We ran GGA-PBEsol on the (11-20) facet of SrCuBi intermetallic [P-6m2, no. 187] (13.6 Å film) and found that its density of states within about 0.2 eV of the Fermi level is 0.253 states/eV per atom.
We ran MS0 on Cu substituting for Pt in LaPt4Ag [F-43m] (1 in 16) (remark: doubtful: it includes the strain energy of another functional's geometry) and found that its substitution energy is 0.61 eV.
We ran PET-OMat-S (machine-learned potential) on NbRhCoGa intermetallic [F-43m, no. 216] and found that its volume is 14.5 Å³ per atom.
When the (0 0 1) facet of RhGa4 intermetallic [P-421c, no. 114] (9.7 Å film) is calculated with optB88-vdW (remark: doubtful: it includes the strain energy of another functional's geometry), the surface energy is 0.97 J/m².
We ran HSE on a film with its surfaces parallel to the (100) planes of NiAu5 intermetallic (about 13 Å thick ({100} on the underlying tetragonal axes), with Cu for the outermost Au) and found that its density of states within about 0.2 eV of the Fermi level is 0.320 states/eV per atom.
We ran TM on the manganese iron sulfide MnFeS2 [P-4m2, no. 115] (remark: doubtful) and found that its mean Fermi velocity is 1.104 10⁵ m/s, its spin polarisation near the Fermi level is 49.65 % and its largest spin moment on one atom is 3.281 μB.
When ScSiSe3 [R-3, no. 148] is calculated with r2SCAN+D3(BJ), the lattice constant a is 6.482 Å, the lattice constant c is 19.93 Å, the density is 4.257 g/cm³, the mean distance to the nearest neighbour is 2.366 Å and the mean spacing of the layers is 6.644 Å.
When the cadmium mercury vanadium oxide CdHgV2O6 [P1, no. 1] is calculated with PET-MAD-S 1.6+D3(BJ) (machine-learned potential), the volume is 14.8 Å³ per atom.
When a 2D sheet of InSbS2Se [P21/m, no. 11] (1 layer) is calculated with HSEsol, the calculated smallest direct gap is 2.237 eV.
When the (100) surface of Rb2NiAs2 [Cmcm] (6.8 Å film) is calculated with r²SCAN, the calculated smallest direct gap is 0.302 eV.
We ran r²SCAN on the (0 0 1) facet of Y3Co intermetallic [Pnma, no. 62] (15.4 Å film) and found that its surface energy is 1.19 J/m².
We ran r²SCAN on neutral uranium on the tungsten site in U2W intermetallic [I4/mmm, no. 139] (27-atom cell, W-rich) and found that its formation energy is -0.43 eV.